First-principles data

Within LDA, epsilon-iron monosilicide (P2_13) (compare: elements) is found to have a LDA equilibrium volume of 10.42 Å³/atom, a LDA-calculated formation enthalpy ΔHf at 0 K of -0.627 eV per atom and a maximum local magnetic moment (LDA) of 0.00 μ_B. Experiment gives FeSi (P213) a formation enthalpy of -80.3 kJ/mol (298 K).

tetragonal LiMnTiO4 (P4_322) was studied in r²SCAN+U, where its ΔHf equals -2.64 eV per atom.

Within r2SCAN, hexagonal Pt3ZnB (P-62m) is found to have a bulk modulus of 189 GPa.

Sb replacing Sn in rhombohedral La3SnO6 (R-3) was studied in r²SCAN, against HSE06's band edges, where its position of the defect's donor level below E_CBM equals 1.90 eV, its acceptor level above the VBM equals 1.41 eV and its deepest defect transition level, from the nearer of the VBM and CBM equals 1.41 eV.

Within PBEsol, the (210) surface of Co2NiGe2 (Pmma) (no spin) is found to have a surface energy γ of 2.14 J/m2.

Within r2SCAN, trigonal Sc3P2Se (P-3m1) is found to have a magnetization M of 0.00 μ_B/atom.

monoclinic BaMo(AsO4)2 (C2/m) was studied in r²SCAN+U, where its bulk modulus equals 58 GPa.

Within the study of a defect (r²SCAN, against HSE06's band edges, with one trapped carrier's self-interaction removed), the Cl interstitial in rhombohedral Sr6CaSn(BO3)6 (R-3) is found to have a defect formation energy for a midgap Fermi level, minimized over the allowed atomic chemical potentials of 2.42 eV and an interstitial E_f at EF = Eg/2 (elemental chemical potential) of 0.98 eV.

Within r2SCAN, tetragonal ZrTiCu (I4mm) is found to have a volume per atom of 17.2 Å³/atom.

Within r²SCAN (on a learned potential's structures, which DFT didn't relax again where its forces were small, with any size correction from that potential's own relaxations), hexagonal perovskite Ba5Ta4O15 is found to have an Em (H_i, lowest-barrier path) of 0.54 eV.

Within r2SCAN, monoclinic BaSe2S (001) (P2_1) is found to have a surface energy γ of 0.40 J/m2.

Within r2SCAN, monoclinic SrBiO3 (P2_1/c) is found to have a density ρ of 7.39 g/cm3, an E_compound − E_competing phases of -3 meV atom⁻¹ and a cohesive energy per atom of 4.52 eV per atom.